Simulation summary

1. clean Ru(0001) vs. SiOCH modelled as methylated a-SiO2 with 2.8 Si-CH3/nm² and 1.4 OH/nm², initial uptake of bis(ethylcyclopentadienyl)ruthenium after the inhibitor N,N-dimethylaniline (100 Pa; a layer with a one-molecule gap in each cell wherever it stays), at 10 Pa precursor: transition-state theory on rev-vdW-DF2//r2SCAN+rVV10 (no better than guessing on published processes) (remark: this method missed its lab check on sticking probabilities; first steps on ideal surfaces, not a film's selectivity; one patch of a glass that a learned potential made; the slab may have a lower form; this approach missed its lab check on selectivity; uptake on Ru(0001) is rough; uptake on SiOCH may be too high) log10(R_Ru(0001)/R_SiOCH) for uptake at 250 °C 17.8, log10(R_Ru(0001)/R_SiOCH) for uptake at 350 °C 15.0